First-principles data

As₄Cs₅O₁₆ScTh (No. 156) | r2SCAN meta-GGA | E_f: -2.20 eV per atom
BrNbO₂ (No. 31) | r²SCAN+rVV10 | E_f: -2.21 eV per atom
Ba₂NPZn (No. 11) | r2SCAN meta-GGA | E_f: -0.91 eV per atom
FeO₆SnSr₂ (No. 123) | r²SCAN+U | E_f: -2.36 eV per atom
NbRe (No. 221) | GGA-PBE | E_f: -0.28 eV per atom
HgO₄S (No. 63) | r²SCAN+rVV10 | E_f: -1.16 eV per atom; vs measured: HgO4S (orthorhombic, Pmn21): formation enthalpy -704.2 kJ/mol (298 K)
CoFe₂Ni (No. 123) | GGA-PBE | E_f: 0.01 eV per atom
alpha-MoNa₂O₄ | r²SCAN+U | E_f: -2.16 eV per atom; vs measured: formation enthalpy -1534.3 kJ/mol (cubic, 298 K)
BrClZr (No. 164) | HSE06+D3 | E_f: -1.71 eV per atom
Lu₃Pd₈Zr₄ (No. 139) | r2SCAN meta-GGA | E_f: -0.77 eV per atom
BrPTh (No. 59) | r²SCAN+D4 | E_f: -1.63 eV per atom
CuNb3PS4 (Pmm2) | r2SCAN meta-GGA | E_f: -1.11 eV per atom
half-Heusler BiLuNi | r²SCAN+rVV10 | E_f: -0.71 eV per atom
AcMo₂O₈Rb (No. 87) | r2SCAN meta-GGA | E_f: -2.63 eV per atom
H₆Mg₂NaRb (No. 225) | r2SCAN meta-GGA | E_f: -0.30 eV per atom
Cd4TeS3 (P-43m) | r²SCAN+rVV10 | E_f: -0.69 eV per atom